First-principles data

When Be(N₃)Br in #12 is calculated with r²SCAN+rVV10, the magnetization M is 0.00 Bohr magnetons per atom. We ran r²SCAN+rVV10 on TlBr₃ in #166 and found that its magnetization M is 0.00 Bohr magnetons per atom.